{"formula": "trigonal Al2GaF9", "sg": "P-3m1, #164", "xc": "SevenNet-0 (machine-learned potential)", "remark": "doubtful: the cell and its end members may not have kept one structure", "energy of mixing from AlF3 and GaF3 in the Pm-3m structure [meV/atom]": 6.437}